Computed values

When boron trapped by the molybdenum vacancy in Mo3Al in Pm-3n is calculated with r2SCAN+rVV10 on rescaled r2SCAN geometries (remark: not checked against measurements), the log₁₀(N_vac/N_host) for a trapped B fraction of 0.5 at T = 100 °C is -47.7, the log₁₀(N_vac/N_host) for a trapped B fraction of 0.5 at T = 400 °C is -27.0 and the log₁₀(N_vac/N_host) for a trapped B fraction of 0.5 at T = 800 °C is -17.4. When boron trapped by the aluminum vacancy in PtAl2 in Fm-3m is calculated with r2SCAN+rVV10 on rescaled r2SCAN geometries (remark: not checked against measurements; the lowest interstitial has a host atom off its site, which may take a high barrier to reach; in the undisturbed crystal it would dissolve less, bind to vacancies much more strongly and perhaps move faster), the log₁₀(N_vac/N_host) for a trapped B fraction of 0.5 at T = 100 °C is -14.5, the log₁₀(N_vac/N_host) for a trapped B fraction of 0.5 at T = 400 °C is -8.2 and the log₁₀(N_vac/N_host) for a trapped B fraction of 0.5 at T = 800 °C is -5.3. When boron trapped by the molybdenum vacancy in Mo2C in Pbcn is calculated with PBEsol on rescaled r2SCAN geometries (remark: not checked against measurements), the log₁₀(N_vac/N_host) for a trapped B fraction of 0.5 at T = 100 °C is -13.6, the log₁₀(N_vac/N_host) for a trapped B fraction of 0.5 at T = 400 °C is -7.9 and the log₁₀(N_vac/N_host) for a trapped B fraction of 0.5 at T = 800 °C is -5.2. When boron trapped by the silicon vacancy in TaSi2 in P6_222 is calculated with DFT-r2SCAN (remark: not checked against measurements), the log₁₀(N_vac/N_host) for a trapped B fraction of 0.5 at T = 100 °C is -30.4, the log₁₀(N_vac/N_host) for a trapped B fraction of 0.5 at T = 400 °C is -17.5 and the log₁₀(N_vac/N_host) for a trapped B fraction of 0.5 at T = 800 °C is -11.5. When B trapped at a vacancy of Zr in ZrC in Fm-3m is calculated with RPBE on rescaled r2SCAN geometries (remark: not checked against measurements; the lone vacancy reconstructs, with host C displaced off the lattice sites), the log₁₀(N_vac/N_host) for a trapped B fraction of 0.5 at T = 100 °C is -48.5, the log₁₀(N_vac/N_host) for a trapped B fraction of 0.5 at T = 400 °C is -27.1 and the log₁₀(N_vac/N_host) for a trapped B fraction of 0.5 at T = 800 °C is -17.1. We ran PBEsol on rescaled r2SCAN geometries on boron trapped by the nitrogen vacancy in Ti2N in P4_2/mnm (remark: not checked against measurements) and found that its log₁₀(N_vac/N_host) for a trapped B fraction of 0.5 at T = 100 °C is -25.1, its log₁₀(N_vac/N_host) for a trapped B fraction of 0.5 at T = 400 °C is -13.9 and its log₁₀(N_vac/N_host) for a trapped B fraction of 0.5 at T = 800 °C is -8.7. We ran RPBE on rescaled r2SCAN geometries on boron trapped by the ruthenium vacancy in RuO2 in P4_2/mnm (remark: not checked against measurements; run without spin, though r2SCAN would give the crystal moments) and found that its log₁₀(N_vac/N_host) for a trapped B fraction of 0.5 at T = 100 °C is -31.2, its log₁₀(N_vac/N_host) for a trapped B fraction of 0.5 at T = 400 °C is -17.6 and its log₁₀(N_vac/N_host) for a trapped B fraction of 0.5 at T = 800 °C is -11.3.